[HSE06] orthorhombic Tl₂Cu₂GeTe₄(110) surface in #42, film 12.4 angstroms in thickness: mean nearest-neighbour (NN) spacing = 2.740 angstrom, height difference between the highest and lowest nuclei in the film = 11.49 angstrom, shortest nearest-neighbor distance = 2.553 angstrom